Simulation summary

Crystal  Space group  Functional  Result
yttrium digermanate (Y2Ge2O7)  P-1  r²SCAN  density 5.12 g/cm³; energy above competing phases 66 meV/atom; cohesive energy 6.05 eV/atom
CdK2SiO4  Pca2_1  r²SCAN  density 3.73 g/cm³; energy above competing phases 1 meV/atom; cohesive energy 4.57 eV/atom
YSbS3  P2_1/m  r²SCAN+D4  density 4.10 g/cm³; energy above competing phases 50 meV/atom
In2MgPm  P4/mmm  r²SCAN+rVV10  density 6.72 g/cm³; energy above competing phases -44 meV/atom; states at Fermi level 0.29 per eV per atom
GaCd2CuTe4  I-4  r²SCAN+rVV10  density 5.91 g/cm³; energy above competing phases 12 meV/atom; cohesive energy 2.89 eV/atom
PdAuO2  C2/m  r²SCAN  density 10.04 g/cm³; energy above competing phases 41 meV/atom; cohesive energy 3.64 eV/atom; states at Fermi level 0.10 per eV per atom
CrB-type GaLa  Cmcm  r²SCAN  density 6.18 g/cm³; energy above competing phases -14 meV/atom; cohesive energy 4.08 eV/atom; states at Fermi level 0.65 per eV per atom
Ta2BiO6F  Imma  r²SCAN  density 7.96 g/cm³; energy above competing phases 72 meV/atom; cohesive energy 6.27 eV/atom